{"formula": "vacancy-containing Cu Σ9(221) GB (host atom missing from the site with large free volume)", "xc": "LDA (CP2K, unrelaxed, basis: double-ζ polarised, mesh ang: 28, transmission mesh ang: 130)", "specific resistance [fΩ m²]": 0.436}
{"formula": "Mo Σ11(113) with O_i at GB site 1", "xc": "LDA (CP2K, on a learned potential's structure)", "specific resistance [fΩ m²]": 0.982}
{"formula": "(11-24) GB in ruthenium decorated with C in void 3, in a supercell 2 times the size of the base cell", "xc": "LDA (SIESTA, on a learned potential's structure, single-ζ)", "specific resistance [fΩ m²]": 0.621}
{"formula": "Σ7(0001) twist grain boundary in ruthenium", "xc": "r2SCAN (CP2K, on a learned potential's structure, transmission mesh ang: 130)", "specific resistance [fΩ m²]": 0.541}